{"formula": "the gas-phase dissociation SnH2(tBu)⁺ → SnH(tBu)⁺ + H", "xc": "ωB97M-V//ωB97X-D3(BJ)", "remark": "not checked against measurements", "ΔE_diss(0 K) [eV]": 2.62}
{"formula": "the reaction Rh(cod)* → Rh* + cod* on Rh(111)", "case": "cod: 1,5-cyclooctadiene", "xc": "r2SCAN+rVV10//rev-vdW-DF2", "remark": "this method puts whole depositions too far uphill; the slab's lower magnetic state isn't used", "reaction energy at infinite separation of the adsorbed species [eV]": 0.78}
{"formula": "gas-phase dissociation Mg(tBu)Cl → MgCl + tBu", "xc": "PBE0-D3(BJ)//ωB97X-D3(BJ)", "remark": "not checked against measurements", "bond strength (BDE, 0 K) [eV]": 1.83}
{"formula": "ZrSiTe", "sg": "P4/nmm", "case": "r2SCAN structure", "xc": "r2SCAN+SOC + Boltzmann transport with a constant mean free path", "remark": "not checked against measurements; without dispersion, so weakly bound layers or chains may lie too far apart", "transverse ordinary magnetoresistance Δρ/ρ0 (three-axis mean, B × mean free path = 100 T·nm) [%]": 3.2, "transverse ordinary magnetoresistance Δρ/ρ0 (three-axis mean, B × mean free path = 1000 T·nm) [%]": 100, "longitudinal orbital MR ratio [ρ(B) − ρ(0)]/ρ(0) at Bℓ = 100 T nm, three-axis mean [%]": 2.5, "longitudinal orbital MR ratio [ρ(B) − ρ(0)]/ρ(0) at Bℓ = 1000 T nm, three-axis mean [%]": 57}